{"compound": "La3Sc", "space_group": "Imm2", "method": "SCAN", "remark": "doubtful: the average over energy may be far from the value at the Fermi level itself, and can even change the other way", "density of states within about 0.2 eV of the Fermi level [states/eV per atom]": 1.639}
{"compound": "RuCo₃Si₄", "space_group": "R3", "system": "ε = +1% along [11̄00], all other strain components zero", "method": "revPBE", "net magnetic moment [μB per atom]": 0.11}
{"compound": "ordered Zr₀.₅Ti₀.₅Si", "space_group": "Pmc2₁", "system": "uniaxial strain ε = +1% along [100]", "method": "DFT (LDA)", "longest distance from Zr to its first shell of neighbours [Å]": 2.833, "mean transverse strain [%]": -0.284}
{"compound": "ScLuS3", "space_group": "R-3c", "method": "MACE-MPA-0 (machine-learned potential)", "lowest optical phonon at the zone centre (negative if imaginary) [cm⁻¹]": -184.3}